| crystal | space group | system | method | remark | electron effective mass [m₀] |
|---|---|---|---|---|---|
| monoclinic HfGe4SiN8 | C2/m | - | rev-vdW-DF2 | - | 0.17 |
| cubic perovskite yttrium orthoaluminate | - | - | PBEsol | - | 0.45 |
| trigonal Sc2Ge2S5 | P-3m1 | - | LDA | - | 0.36 |
| cadmium(II) bromide | - | ultrathin sheet | PBE+D3(BJ) | - | 0.62 |
| tetragonal ordered PbZr0.5Ti0.5O3 | I4mm | +2% biaxial strain in the (001) plane | SCAN | doubtful | 0.94 |
| tetragonal ordered W0.75Mo0.25O3 | P4 | - | AM05 | - | 0.22 |
| monoclinic ordered ZnS0.25Se0.5Te0.25 | Cm | - | LDA | - | 0.10 |
| tetragonal Cd2ZnS3 | I-4m2 | +2% uniaxial strain along [100] | LDA | - | 0.14 |
| orthorhombic Na6Cl5Br | Cmmm | - | PBE | - | 0.39 |
| orthorhombic Sr2OBr2 | Cmmm | on the lattice of Sr2OCl2 | PBE | - | 0.52 |
| monoclinic ordered Ge0.25Si0.75O2 | C2/m | -1% uniaxial strain along [001] | LDA | - | 0.49 |
| orthorhombic ordered W0.75Mo0.25Se2 | Pmm2 | +4.5% biaxial strain in the (010) plane | PBE | - | 0.55 |